Calculated properties

Crystal; Space group; Method; Remark; CsCuCdSe2–CsCuCdS2 mixing energy (Cmme endmembers as reference) [meV/atom]
monoclinic ordered CsCuCdSe0.5S1.5; Cm, No. 8; vdW-DF-cx+U; doubtful: it includes the strain energy of another functional's geometry; 1.856